First-principles data

| crystal | symmetry | method | remark | result |
|---|---|---|---|---|
| K3Mn(CO3)As | P2_1 | r2SCAN | - | ρ_calc 2.95 g/cm³; energy above the convex hull of competing phases 50 meV atom⁻¹; cohesive energy Ec 4.21 eV atom⁻¹ |
| marcasite-type OsP2 | Pnnm | r2SCAN | - | G 172 GPa; Young's modulus of elasticity 410 GPa |
| BaLaNiO4 | I4mm | r2SCAN+rVV10 | the magnetic order is undecided | largest site-resolved magnetic moment 1.02 μ_B; magnetization 0.00 T; Fermi-level spin polarization magnitude 0.0 %; energy of the lowest non-ferromagnetic order relative to the ferromagnetic state -2 meV per magnetic atom |
| Ti2ReTc | Fm-3m | r2SCAN | - | E_f -0.48 eV atom⁻¹ |
| beta-CsCrI3 | - | PBE | - | calculated minimum direct energy gap 0.49 eV |
| MnSiTeO6 | P312 | r2SCAN+U | - | ρ_calc 5.23 g/cm³; energy above the convex hull of competing phases 57 meV atom⁻¹ |
| Li3Sc3Nb2C4 | P-3m1 | a learned potential, which relaxed it where DFT didn't | - | average atomic volume at the MLIP-relaxed geometry 15.34 Å³ per atom; MLIP formation energy of the MLIP-relaxed structure -0.514 eV atom⁻¹; energy above hull (E_hull) from relaxation with only a machine learning interatomic potential 39 meV atom⁻¹ |
| NaNi2SbO6 | P312 | r2SCAN+U | - | calculated minimum direct energy gap 1.40 eV |